| crystal | system | method | remark | result |
|---|---|---|---|---|
| the gas-phase reaction ZnCl(OtBu) → Zn(OtBu) + Cl | - | PBE0-D3(BJ) | - | bond dissociation energy at 298 K (as an enthalpy) 432.4 kJ mol⁻¹; ΔS of reaction at T = 298 K and p = 1 bar 133 J/(mol K) |
| gas-phase reaction Mo(NtBu)2H2 → Mo(NtBu)2H + H | - | ωB97M-V//PBE0-D3(BJ) | not checked against measurements | bond dissociation energy at 298 K (as an enthalpy) 301.2 kJ mol⁻¹; ΔrG (298 K, 1 bar) 264 kJ mol⁻¹; ΔrG (500 K, 1 bar) 239 kJ mol⁻¹; ΔrG (700 K, 1 bar) 212 kJ mol⁻¹ |
| the gas-phase reaction TaCl3(OH)2 → TaCl2(OH)2 + Cl | - | ωB97M(2)//PBE0-D3(BJ) | - | bond dissociation energy at 298 K (as an enthalpy) 393.7 kJ mol⁻¹ |
| gas-phase reaction SiPh(OMe)3 → Si(OMe)3 + Ph | - | CCSD(T)//PBE0-D3(BJ) | not checked against measurements | bond dissociation energy at 298 K (as an enthalpy) 450.1 kJ mol⁻¹ |
| gas-phase reaction TaCl4(OMe) → TaCl3(OMe) + Cl | - | r2SCAN-D4//PBE0-D3(BJ) | - | bond dissociation energy at 298 K (as an enthalpy) 390.1 kJ mol⁻¹ |
| gas-phase reaction Mo(OEt)5 → Mo(OEt)4 + OEt | - | PBE0-D3(BJ) | not checked against measurements | bond dissociation energy at 298 K (as an enthalpy) 288.1 kJ mol⁻¹; ΔS of reaction at T = 298 K and p = 1 bar 212 J/(mol K) |
| gas-phase reaction Pt(CO)3(CNMe) → Pt(CO)3 + CNMe | CNMe: methyl isocyanide | CCSD(T)//PBE0-D3(BJ) | not checked against measurements | bond dissociation energy at 298 K (as an enthalpy) 66.9 kJ mol⁻¹ |
| the gas-phase reaction InCl2(OtBu) → InCl2 + OtBu | - | ωB97M-V//PBE0-D3(BJ) in PySCF | not checked against measurements | bond dissociation energy at 298 K (as an enthalpy) 292.6 kJ mol⁻¹ |